LAK on r²SCAN geometries run on amorphous In-Zn-O with In:Zn = 5:1, In atom (bonded to 5 O at 2.05 to 2.23 Å) (the lower in coupling of 2 such), defect-free, quenched sample 2 (remark: such values missed their lab check, which had only other elements; a learned potential made the glass) finished: ¹¹⁵In quadrupole coupling C_Q (eQV_zz/h) = 177 MHz
LDA on r²SCAN+rVV10 geometries run on parallel-plate capacitor of wurtzite-type AlN(0001) with both W(110) plates grounded, 8 cation planes thick, bcc W strained to fit the film, abrupt single-domain model, polarized from bottom to top, with one N moved from the film's outermost layer into the electrode at the top interface, one per 42 Å², neutral cell (remark: not checked against measurements) finished: reaction energy for nitrogen transfer from the film into the electrode = 2.80 eV
r²SCAN + T-matrix and Boltzmann transport run on diamond cubic Si (Fd-3m, no. 227), Mg(Si), charge -2, no free-carrier scattering, 1e20 defects/cm³ (remark: this method missed its lab check on dopants that give free carriers) finished: lattice thermal conductivity at room temperature with a boundary scattering length of 20 nm = 13.2 W m⁻¹ K⁻¹, lattice thermal conductivity at room temperature with a boundary scattering length of 100 nm = 25.9 W m⁻¹ K⁻¹, lattice thermal conductivity at room temperature with a boundary scattering length of 1000 nm = 44.5 W m⁻¹ K⁻¹
r²SCAN+rVV10 run on Ge(100)-(2×1), with one OH and one H on each dimer, and every OH on the same side of the row, band of the Hf-Cl stretch of Cl bonded to Hf (the lower in wavenumber of 2 such; one mode per cell) at the reacting site after the step O-H* + HfCl4 → O-HfCl3* + HCl, 1.3 nm² cell (remark: the product may have lower forms) finished: harmonic vibrational frequency = 306 cm⁻¹, harmonic frequency ω of the deuterated analog (D for H) = 304 cm⁻¹